At the PBEsol + non-self-consistent spin-orbit coupling on rescaled r²SCAN geometries level, a free-standing 1.12 nm thick (110) film of W (Im-3m) (5 atomic layers, 300 K, current along [1-1-1]) (remark: not checked against measurements) shows a ballistic conductance per unit width G/W of 16.2 G₀/nm, a conductance per unit cross-section in the ballistic limit of 1.12 ×10¹⁵ S/m², a ballistic conductance per unit area normalised by its bulk value of 1.29 and a conductivity ratio σ/σ_bulk assuming equal, constant relaxation times of 0.969.

At the ωB97X-D3(BJ) level, gaseous TaCl4(OCH2CF3) (name: tetrachloro(2,2,2-trifluoroethoxo)tantalum) shows a largest Cl–Ta–O bond angle of 172 °.

According to rev-vdW-DF2, SiHCH2CHCH2* → CH2CHCH2* + SiH* on Si-terminated IrSi(011) (lattice parameters b < a < c) (remark: not checked against measurements) has an energy of reaction with all species adsorbed separately of 0.15 eV.

According to PBEsol (partly with r²SCAN force constants) + T-matrix and Boltzmann transport, the point defect Co_C in 4H-carborundum (P63mc, hexagonal) (polytype 4H, site C(k), defect charge -1, Co relaxed off-site (akin to interstitial + adjacent vacancy), defect density 1e20 cm^-3, scattering by free carriers excluded, direction-averaged) (remark: the same calculation in r2SCAN missed its lab check on dopants that give free carriers; the defect's scattering is probably a little low; from a small supercell, whose images affect the defect strongly) has a lattice thermal conductivity (T = 300 K, boundary mean free path Λb = 20 nm) of 20.6 W/mK, a lattice thermal conductivity (T = 300 K, boundary mean free path Λb = 100 nm) of 37.1 W/mK and a lattice thermal conductivity (T = 300 K, boundary mean free path Λb = 1000 nm) of 59.4 W/mK.

At the PBEsol (partly with r²SCAN force constants) + T-matrix and Boltzmann transport level, the point defect Cu_Ga in zinc-blende gallium(III) arsenide (F-43m, cubic) (q = -2, defect density 1×10²⁰ cm⁻³, without phonon-carrier scattering) (remark: the same calculation in r2SCAN missed its lab check on dopants that give free carriers; the defect's scattering is probably a little low; the change in the bonds probably reaches beyond the atoms calculated) shows an average rate of phonon scattering by defects at 0.5 THz of 0.013 ns⁻¹, an average rate of phonon scattering by defects at 1 THz of 0.28 ns⁻¹, an average rate of phonon scattering by defects at 1.5 THz of 3.1 ns⁻¹, an average rate of phonon scattering by defects at 2 THz of 13 ns⁻¹, an average rate of phonon scattering by defects at 3 THz of 31 ns⁻¹ and an average rate of phonon scattering by defects at 4 THz of 1.9 ns⁻¹.

At the rev-vdW-DF2 level, CH3C(CH3)CH3 on tetragonal WSi2(112) with Si termination (remark: this method missed its lab check) shows an E_form using CH4 gas and H2 gas as references of 1.21 eV.

At the transition-state theory on r²SCAN+rVV10 level, MoCl5 adsorbed on a full inhibitor layer of ethanol (bound by EtOH + OH* → C2H5O* + H2O; 4.7 per nm²), less one molecule per cell, on amorphous Ta2O5 with 4.7 OH/nm² (cell footprint 1.27 nm², gas pressure set to 10 Pa) (remark: not checked against measurements; it binds more strongly between the inhibitors; one patch of a glass that a learned potential made; rates may be too high at low temperature; the slab has a lower form; with estimated vibrations) shows a log10 of the equilibrium site occupancy (fraction of sites) by the intact molecule at 400 °C, neglecting reactions of -5.2.

According to r²SCAN + T-matrix and Boltzmann transport, C on Al's site in AlSb (F-43m) (charge +1, no free-carrier scattering, 1e20 defects/cm³) (remark: this method missed its lab check on dopants that give free carriers; the defect's scattering is probably a little low) has a mean inverse phonon lifetime at 0.5 THz from defect-induced force-constant changes alone of 0.015 ns⁻¹, a mean inverse phonon lifetime at 1 THz from defect-induced force-constant changes alone of 0.46 ns⁻¹, a mean inverse phonon lifetime at 1.5 THz from defect-induced force-constant changes alone of 9.0 ns⁻¹, a mean inverse phonon lifetime at 2 THz from defect-induced force-constant changes alone of 48 ns⁻¹ and a mean inverse phonon lifetime at 3 THz from defect-induced force-constant changes alone of 88 ns⁻¹.

At the r²SCAN with an RPA correction level, the I2 stacking fault on (0001) in InP (P63mc) shows a planar fault energy of -19.7 mJ/m².

At the ωB97X-D3(BJ) level, gaseous WO2I2⁻ (doublet, anion of: diiododioxotungsten) shows a Hirshfeld charge q(W) of 0.43 e, a net charge on each O atom from Hirshfeld population analysis of -0.42 e, a net charge on each I atom from Hirshfeld population analysis of -0.30 e, a Hirshfeld spin population on the W atom of 0.77, a Hirshfeld spin population on each O atom of 0.02 and a Hirshfeld spin population on each I atom of 0.10.

At the transition-state theory with Eckart tunneling on PW6B95-D3(BJ)//ωB97X-D3(BJ) level, the gas-phase ligand exchange IrF6 + Zn(C2H5)2 → Ir(C2H5)F5 + Zn(C2H5)F (remark: not checked against measurements; in ωB97M-V at 300 °C it's limited by collisions, so only an upper bound; one step's saddle wasn't found in DFT; overstated, as the saddle lies below the reactants; the pair may be trapped as a complex; strong spin-orbit coupling is left out) shows a decadic logarithm of the reaction rate constant in cm³ per molecule per second at 100 °C in the high-pressure limit of -9.6, a decadic logarithm of the reaction rate constant in cm³ per molecule per second at 200 °C in the high-pressure limit of -9.6, a decadic logarithm of the reaction rate constant in cm³ per molecule per second at 300 °C in the high-pressure limit of -9.5 and a decadic logarithm of the reaction rate constant in cm³ per molecule per second at 400 °C in the high-pressure limit of -9.5.

According to PBEsol + Boltzmann transport with a constant mean free path, Lu3Ni8Al (P63/mmc) (r2SCAN structure) (remark: the same calculation in r2SCAN missed its lab check) has an effective carrier density derived from the magnitude of the averaged Hall coefficient at 295 K of 1.66 ×10²² cm⁻³ and a ratio of Hall mobility to mean free path (in nm) at 295 K of 1.90 cm²/Vs.